Formula  Space group  Method  Result
Au6LiAg  Cmmm  DFT (r2SCAN)  cell volume per atom 17.0 A^3/atom
TiNbAl6  C2/m  DFT (PBEsol)  K_0 122 GPa
ordered In₀.₂₅Ga₀.₇₅As₀.₅P₀.₅  Amm2  PET-MAD-S 1.6 (machine-learned potential)  isotropic average of the lattice thermal conductivity tensor at 300 K 23.72 W/m-K; average κ_L at 300 K (isotopically pure) 24.04 W/m-K
ordered In₀.₅Ga₀.₂₅Al₀.₂₅Sb  R3m  hybrid DFT (HSE06)  calculated E_gap 0.43 eV